Calculated properties

Task: estimate the DFT (PBEsol) result for orthorhombic LaThAl₂ (Pmmn).
Answer: magnetization M 0.00 μ_B/atom